DFT results

We ran r²SCAN on monoclinic silicon(IV) oxide (P2_1/c, #14) and found that its mean distance between the oxygen site and the 2 closest atoms is 1.689 Å.
When monoclinic nitrogen(II) oxide (P2_1/c, #14) is calculated with rev-vdW-DF2, the mean distance between the oxygen site and the 2 closest atoms is 1.374 Å.
When monoclinic C18H12N2O2 (C2, #5) is calculated with r²SCAN+D3(BJ), the mean distance between the oxygen site and the 2 closest atoms is 1.371 Å.